Cd2AsCl in Pmma, no. 51 by r²SCAN+rVV10 -> me* 0.17 m₀
Pm6TcO12 in R-3, no. 148 by DFT (r2SCAN) -> me* 6.90 m₀